DFT results

Compound  Space group  System  Theory  Remark  Result
polar orthorhombic (Pca21) HfO2 with Pr on 12.5% of the cation sites and compensating vacancies on 3.12% of the O sites  -  stress-free, one quasi-random Hf28Pr4O62 cell, single domain, axis 1 the long one and 3 along the polarization as counted from fluorite  PBEsol  not checked against measurements; the polar phase is strongly distorted  C44 73 GPa; C55 61 GPa; C66 82 GPa
N adatom on Si-terminated NiSi$_2$(111)  -  -  optB88-vdW//rev-vdW-DF2  the same calculation in rev-vdW-DF2 missed its lab check  ΔE$_{form}$ (ref. NH$_3$(g) and H$_2$(g)) 1.19 eV
wurtzite Al0.75Sc0.25N with Y on 16.7% of the cation sites  -  (0001) film at 0% biaxial strain, one quasi-random Al28Sc12Y8N48 cell  r²SCAN+rVV10  -  mean BEC of N perpendicular to c -2.84 e; average cc component of the Born effective charge tensor of N -2.98 e
exchange reaction SiCl(CH$_3$)$_3$(g) + AlH$_3$(g) → SiH(CH$_3$)$_3$(g) + AlH$_2$Cl(g)  -  -  r²SCAN-D4//ωB97X-D3(BJ)  not checked against measurements  reaction enthalpy ΔH$_r$ (298 K) -50.9 kJ mol⁻¹
the Ru vacancy on Ru/Si-terminated CsCl-type RuSi(211)  -  ideal cut  PBEsol  not checked against measurements; this ideal face wouldn't be stable in equilibrium  E$_f$^eff at 300 °C (relative to stoichiometric bulk) -0.45 eV
c-Si  -  Y$_{\mathrm{i}}$, charge +2, spin 1/2, about C3v symmetry, nucleus: Y with 10 Si at 2.55 to 2.87 Å, part of the defect and with the most spin  HSE06  hardly checked against measurements for such a metal; the orbital term is left out, and may be large; the isotropic part lacks core polarization  isotropic part of the ⁸⁹Y hyperfine tensor 0.18 MHz; ⁸⁹Y dipolar hyperfine coupling constant T (A∥ = A$_{iso}$ + 2T) -1.90 MHz
Al at the fcc Cu Σ5 (210)[001] symmetric tilt GB  -  areal solute density 1/0.86 nm⁻²  r2SCAN  this method missed its lab check  solute segregation energy to the lowest-energy site from a substitutional site in bulk Cu (negative if bound) -0.16 eV
densified form of amorphous SiO$_2$  -  reaction Si-O + HF → Si-F + H-O of one molecule with one Si-O bond, with the unreacted molecule near a typical 1.63 Å bond between the Si to be attacked (4 O neighbors) and the leaving O (2 Si neighbors, bond angle 131°)  r²SCAN+rVV10  the glass is a bond-switching model  net atomic charge on the attacked Si (Bader) 3.26 e; Bader charge on the leaving O atom -1.63 e; net atomic charge of the molecule's F from Bader analysis -0.80 e; Bader charge q(H) of the transferred atom 0.76 e
gas-phase reaction GaF3 + H2O → GaF2(OH) + HF  -  -  transition-state theory on r²SCAN-D4//PBE0-D3(BJ)  not checked against measurements; the saddle lies below the separated products; the reactants first form a complex; the barrier from the reactants' complex may be much higher  log10 of the rate per molecule in s⁻¹ at a co-reactant partial pressure of 100 Pa and 200 °C 5.6; log10 of the rate per molecule in s⁻¹ at a co-reactant partial pressure of 100 Pa and 300 °C 5.9; log10 of the rate per molecule in s⁻¹ at a co-reactant partial pressure of 100 Pa and 400 °C 6.1
gas-phase dissociative ionization e⁻ + SiH3(NEtMe) → SiH2(NEtMe)⁺ + H + 2 e⁻  -  -  B2GP-PLYP-D3(BJ)//ωB97X-D3(BJ)  not checked against measurements  thermodynamic threshold energy at 0 K 9.82 eV
the gas-phase dissociative ionization e⁻ + CoFCl2 → CoFCl⁺ + Cl + 2 e⁻  -  -  CCSD(T)//ωB97X-D3(BJ)  not checked against measurements  thermodynamic threshold energy at 0 K 12.74 eV
wurtzite Al0.75Sc0.25N with Ga on 16.7% of the cation sites  -  (0001) film at -2% biaxial strain, one quasi-random Al28Sc12Ga8N48 cell  r²SCAN+rVV10  this method missed its lab check  squared thickness-mode coupling factor k_t² 6.5 %
titanium silicide (TiSi)  Pnma  freestanding 0.75-nm-thick (001)-oriented thin film, thickness 12 atomic layers, two mixed Si/Ti surfaces, each cut 1.13 Å above the underlying Si/Ti layer  r2SCAN  -  relaxed d_1,2 (top layer = 1, negative for inverted layer order) -0.069 angstrom; relaxed d_2,3 (top layer = 1) 0.887 angstrom; relaxed d_3,4 (top layer = 1) 0.292 angstrom
borosilicate glass with four B to 15 Si (modelled as Si30B8O72)  -  reaction Si-O + HF → Si-F + H-O of one molecule with one Si-O bond, at one 1.62 Å bond picked for a low transition state, with the attacked Si bonded to 4 O, and the leaving O to 2 Si at an angle of 130° to the bond  PBE0-D3(BJ) on r²SCAN+rVV10 geometries  the glass is a bond-switching model  theoretical Γ-point band gap of the cell before the molecule is introduced 8.24 eV; theoretical Γ-point electronic gap of the cell in the initial state (molecule in place, not yet reacted) 8.23 eV
amorphous InGaZnO$_4$  -  Zn atom (bonded to 4 O at 1.88 to 2.02 Å), quenched structure 3, no defects  LAK on r²SCAN geometries  such values missed their lab check; a learned potential made the glass  ⁶⁷Zn quadrupole coupling constant (C_Q) 18.7 MHz
reaction RuF* + H* → Ru* + HF* on Ru(0001)  -  -  optB88-vdW//rev-vdW-DF2  the same calculation in rev-vdW-DF2 missed its lab check; the saddle is only one stage's, and another may be higher; DFT didn't follow the whole path  E$_a$ relative to separately adsorbed reactants 1.60 eV